Simulation summary

palmierite-type Ba3Nb2O8 (-3% biaxial strain in the (10-10) plane) was studied in PBEsol, where its lowest optical phonon at the zone centre (negative if imaginary) equals -67.21 cm⁻¹, its mean electronic relative permittivity equals 3.942 and its long-wavelength refractive index (mean over directions) equals 1.985.

InGa5P3Sb3 (P3m1) (at 2 GPa) was studied in PET-MAD-S 1.6+D3(BJ) (machine-learned potential), where its lowest optical phonon at the zone centre (negative if imaginary) equals 25.60 cm⁻¹.

Cs2SCl4IBr (I4mm) was studied in HSE06, where its lowest optical phonon at the zone centre (negative if imaginary) equals 29.18 cm⁻¹.

Within r2SCAN, LaAgSi (I41md) (on the lattice of LaZnSi) is found to have a lowest optical phonon at the zone centre (negative if imaginary) of 80.08 cm⁻¹.

Ba2LuAgO4 (P4/mmm) (on the lattice of Ba2ScAgO4) was studied in HSE06, where its lowest optical phonon at the zone centre (negative if imaginary) equals 68.77 cm⁻¹.

Within PBEsol, SrPdTe (F-43m) is found to have a lowest optical phonon at the zone centre (negative if imaginary) of 85.42 cm⁻¹.

Within r2SCAN, Ga2Al2N3P (P3m1) is found to have a lowest optical phonon at the zone centre (negative if imaginary) of 78.61 cm⁻¹.

Within SevenNet-l3i5 (machine-learned potential), Au2Cu2SnSb (I4mm) is found to have a lowest optical phonon at the zone centre (negative if imaginary) of 25.42 cm⁻¹.

Within PBEsol, LuTlS2 (R-3m) is found to have a lowest optical phonon at the zone centre (negative if imaginary) of 43.34 cm⁻¹, a mean lattice thermal conductivity at 300 K of 1.835 W/(m K), a lattice thermal conductivity across the c axis at 300 K of 2.084 W/(m K), a lattice thermal conductivity along the c axis at 300 K of 1.337 W/(m K) and a mean lattice thermal conductivity at 300 K with a single isotope of each element of 1.840 W/(m K).

In5P2AsBi2 (R3m) (on the lattice of In5P2AsSb2) was studied in r2SCAN, where its lowest optical phonon at the zone centre (negative if imaginary) equals 15.73 cm⁻¹.

HfSnO4 (Cmmm) (at 7.5 GPa) was studied in PET-MAD-S 1.6+D3(BJ) (machine-learned potential), where its lowest optical phonon at the zone centre (negative if imaginary) equals 85.32 cm⁻¹, its mean lattice thermal conductivity at 300 K equals 30.64 W/(m K) and its mean lattice thermal conductivity at 300 K with a single isotope of each element equals 31.19 W/(m K).

Within PET-OMat-S (machine-learned potential), Rb2TlI3 (Immm) (-0.75% biaxial strain in the (001) plane) is found to have a lowest optical phonon at the zone centre (negative if imaginary) of 21.13 cm⁻¹.

Within PBEsol, B20 PdAl (-1% biaxial strain in the (001) plane) is found to have a lowest optical phonon at the zone centre (negative if imaginary) of 128.3 cm⁻¹.

Nb3Al2 (P4/mbm) was studied in r2SCAN, where its lowest optical phonon at the zone centre (negative if imaginary) equals 105.4 cm⁻¹.

Within r2SCAN, PdAgO2 (Pmmm) (+2% biaxial strain in the (001) plane, other dimensions held) is found to have a lowest optical phonon at the zone centre (negative if imaginary) of 113.5 cm⁻¹.

Within PET-OMAD-S (machine-learned potential), Ga4Al3Sb7 (R3m) is found to have a lowest optical phonon at the zone centre (negative if imaginary) of 26.15 cm⁻¹, a mean lattice thermal conductivity at 300 K of 22.88 W/(m K), a lattice thermal conductivity across the c axis at 300 K of 24.38 W/(m K), a lattice thermal conductivity along the c axis at 300 K of 19.86 W/(m K) and a mean lattice thermal conductivity at 300 K with a single isotope of each element of 23.27 W/(m K).

Within PBEsol, ScCu3Ga2O6 (P-3m1) is found to have a lowest optical phonon at the zone centre (negative if imaginary) of 39.89 cm⁻¹, a mean electronic relative permittivity of 6.117 and a long-wavelength refractive index (mean over directions) of 2.473.

TiPdAl (P-62m) was studied in PBEsol, where its lowest optical phonon at the zone centre (negative if imaginary) equals 105.4 cm⁻¹, its resistivity from phonons at 300 K (in the basal plane) equals 292.0 μΩ cm, its resistivity from phonons at 300 K (along c) equals 33.76 μΩ cm, its electron-phonon coupling constant λ equals 0.341 and its electrons' mean free path at 300 K equals 2.665 nm.

ZnSc2Hf (P4/mmm) was studied in HSE06, where its lowest optical phonon at the zone centre (negative if imaginary) equals 107.0 cm⁻¹.

Ge2Pb7C (R3m) was studied in PBEsol, where its lowest optical phonon at the zone centre (negative if imaginary) equals 13.03 cm⁻¹.

Within rev-vdW-DF2, MoSeTe (P-3m1) is found to have a lowest optical phonon at the zone centre (negative if imaginary) of 19.39 cm⁻¹.

Within PBEsol, VAu (P4/nmm) (at 16 GPa) is found to have a lowest optical phonon at the zone centre (negative if imaginary) of 114.6 cm⁻¹.

Ti6GaSi (P-6m2) was studied in PBEsol, where its lowest optical phonon at the zone centre (negative if imaginary) equals 119.4 cm⁻¹.

Al2PSb (Pmc21) was studied in r2SCAN, where its lowest optical phonon at the zone centre (negative if imaginary) equals 58.49 cm⁻¹, its mean lattice thermal conductivity at 300 K equals 32.23 W/(m K) and its mean lattice thermal conductivity at 300 K with a single isotope of each element equals 32.76 W/(m K).

Cu2GaAlS3Se (P1) was studied in PET-MAD-S 1.6 (machine-learned potential), where its lowest optical phonon at the zone centre (negative if imaginary) equals 66.10 cm⁻¹.

Within PBEsol, Sn4Ge7Si (P3m1) is found to have a lowest optical phonon at the zone centre (negative if imaginary) of 26.47 cm⁻¹.

Within HSEsol, V2Ni (Fmmm) is found to have a lowest optical phonon at the zone centre (negative if imaginary) of 135.2 cm⁻¹.

Within r2SCAN, Ge2Sn5Si (Cmm2) is found to have a lowest optical phonon at the zone centre (negative if imaginary) of 44.37 cm⁻¹.

Within PBEsol, YAgZnAl2 (I4mm) (on the lattice of YCuZnAl2) is found to have a lowest optical phonon at the zone centre (negative if imaginary) of 104.3 cm⁻¹.

Cs2Mg2SnTe4 (C2/m) was studied in HSE06, where its lowest optical phonon at the zone centre (negative if imaginary) equals 17.50 cm⁻¹.

Sn3Te2Se (R32) was studied in HSE06, where its lowest optical phonon at the zone centre (negative if imaginary) equals -102.5 cm⁻¹.

Zn4S2SeTe (Pm) (+1.6% uniaxial strain along [100], other dimensions held) was studied in PBEsol, where its lowest optical phonon at the zone centre (negative if imaginary) equals 47.81 cm⁻¹.